Calculated properties

Calculations on rhombohedral TlScTe2 in R3m with PET-OMat-S (machine-learned potential) yield a C44 of 18.21 GPa, a VRH Poisson's ratio of 0.271, a vL (polycrystal) of 2.919 km s⁻¹, a S-wave velocity of the polycrystalline material of 1.636 km s⁻¹ and an elastic Debye temperature θD of 170.1 K. With DFT-LDA, we obtain for tetragonal ZrGa2In in P4/mmm an atomic volume of 18.0 Å³ per atom. With DFT (PBEsol), we obtain for tetragonal MgPd2Ga in P4/mmm (remark: without LO-TO splitting) a highest-frequency Γ mode without LO–TO splitting of 293 cm^-1. With HSE06 hybrid DFT, we obtain for orthorhombic BaCa3SbTe2Cl in Immm a calculated electronic band gap of 1.34 eV. Calculations on cubic TiMnRhSn in F-43m with HISS yield a calculated smallest direct gap of 1.933 eV, an orientationally averaged effective hole mass (harmonic average) of 0.404 m_e, a Hill-averaged shear modulus GH of 131.5 GPa, a VRH-averaged elastic modulus E of 325.8 GPa, a C11 of 357.3 GPa and a C12 of 132.7 GPa. With r2SCAN meta-GGA, we obtain for tetragonal ordered Hf0.5Zr0.5TaGe in I4mm a lattice parameter a of 3.864 Å, a unit cell dimension c of 14.81 Å, a D_calc of 11.67 g/cc and an avg. NN distance rNN of 2.768 Å. With r2SCAN+rVV10, we obtain for Mo2TiS3Se3 in P3m1 (on the lattice of Hf2TiS3Se3) a density of states within about 0.2 eV of the Fermi energy of 0.480 states/eV per atom. Calculations on orthorhombic ZrTaGa in Imma with HSE06 hybrid DFT yield an atomic volume of 18.8 Å³ per atom. Calculations on PdCu3N in Pm-3m with DFT (PBEsol) yield a heat of formation of 0.06 eV per atom. Calculations on tetragonal TaAl3 in P4/mmm with DFT (PBEsol) (remark: without LO-TO splitting) yield a highest-frequency Γ mode without LO–TO splitting of 296 cm^-1. With GFN1-xTB (tight binding), we obtain for orthorhombic ordered In0.8Ga0.2P0.8As0.2 in Imm2 a lowest optical-branch frequency at the BZ center (negative for an imaginary mode) of 30.93 cm^-1. With HSE06+D3(BJ), we obtain for rhombohedral VS2 in R-3m ((0001)-plane biaxial strain: -0.8%) a calculated electronic band gap of 0.00 eV. Calculations on BeZn3S4 in P-43m (+1.6% uniaxial strain along [001]) with r2SCAN+D3(BJ) yield a total energy per atom referenced to zero strain of 1.057 meV/atom and a uniaxial tensile stress (negative in compression) of 1.204 GPa. Calculations on CdZn2S2Se in C222 with PET-OMat-S+D3(BJ) (machine-learned potential) yield an atomic volume of 20.0 Å³ per atom. Calculations on AuInTe2 in R3m with DFT (PBEsol) (remark: doubtful) yield an electron-phonon resistivity at 300 K of 114.0 uOhm cm. With BLYP, we obtain for tetragonal Sc2RuCd2 in I4/mmm (remark: doubtful: it relaxed to a cell whose proportions differ from the given one's by over 8%) a calculated electronic band gap of 0.00 eV.